With HSE06 hybrid DFT, we obtain for ordered Mg$_{0.75}$Zn$_{0.25}$O (space group C2/m) (+1.5% biaxial strain parallel to (100), zero out-of-plane strain) a theoretical minimum direct band gap of 5.272 eV. Calculations on CsRb3Tl2Ag2Te4 (space group Pm) with OFR2 yield a hole eff. mass (directional harmonic avg.) of 1.024 m₀. Calculations on YCdRbBr$_5$Cl (space group P1) with r2SCAN+D3(BJ) yield a theoretical minimum direct band gap of 3.982 eV. With DFT (PBEsol), we obtain for Al$_4$GaInP$_6$ (space group P3m1) ((0001) biaxial strain, ε = -2%) (remark: without LO-TO splitting) a top zone-centre optical mode of 480 cm^-1. With DFT-LDA, we obtain for rock-salt zirconium nitride (+2.4% strain applied along the [001] axis) a resistivity–mean free path product in the basal plane of 6.477 10⁻¹⁶ Ω m², a ρλ along the c-axis of 6.827 10⁻¹⁶ Ω m², an E$_{strain}$ of 10.83 meV atom⁻¹ and a uniaxial normal stress (compression negative) of 12.07 GPa. Calculations on potassium azide (KN$_3$) (space group R$\bar{3}$m) with r2SCAN+D4 yield a theoretical minimum direct band gap of 4.974 eV. Calculations on strontium orthovanadate (Sr$_3$V$_2$O$_8$) (space group R$\bar{3}$m) ((0001) biaxial strain, ε = -2.4%) with DFT (PBEsol) yield an E$_{strain}$ of 6.963 meV atom⁻¹ and a ⟨σ$_∥$⟩ (tension positive) of -3.512 GPa. With AM05, we obtain for Zr6CoSe2 (space group P-62m) a heat of formation of -0.8 eV/atom.